Within HSE06 ΔSCF on r²SCAN+rVV10 geometries, a C atom (in a molecule with no bond to the surface; bonded to H, 2 C and Zr; one of 5 alike) of intact adsorbed ZrCp(NMe2)3 on amorphous SiO2 surface with OH at an areal density of 4.1 nm⁻² (adsorbate coverage of 0.69 per nm²) (remark: its lab check passed, but had no case like this; one small patch, and a learned potential made the glass; the surface is metastable, as it has a lower form; at best metastable, as a reacted form is lower) is found to have a C 1s core-electron binding energy (CEBE) from the adsorbate-free substrate's vacuum level on a scale anchored to one measured line of 290.63 eV. Au_In in zinc-blende InP (-2 charge state, 1 × 10²⁰ defects per cm³, at 300 K within the relaxation time approximation, excluding scattering by free carriers) was studied in PBEsol (partly with r²SCAN force constants) + T-matrix and Boltzmann transport (remark: the same calculation in r2SCAN missed its lab check on dopants that give free carriers; the defect's scattering is probably a little low), where its phonon frequency at 50% thermal conductivity accumulation equals 0.97 THz and its Λph at 50% cumulative κph equals 260 nm. Within RPBE, Mn segregated at the Σ5 (310)[001] symmetric tilt grain boundary in fcc Rh (areal solute density 1/0.91 nm⁻²) (remark: only its sign in r2SCAN was checked against measurements) is found to have a Δ(2γ_int) per solute atom in the Rice-Wang model, solute at its most stable site on either fracture surface (negative = embrittling) of -0.23 eV. An O atom (bonded to 2 Ga and 1 Zn at 1.82 to 1.96 Å) in amorphous indium gallium zinc oxide with an atomic ratio of In:Ga:Zn = 1:4:1 (quenched, defect-free, sample ID 1) was studied in LAK on r²SCAN geometries (remark: such values missed their lab check; a learned potential made the glass), where its nuclear quadrupole coupling constant C_Q of ¹⁷O equals 4.97 MHz.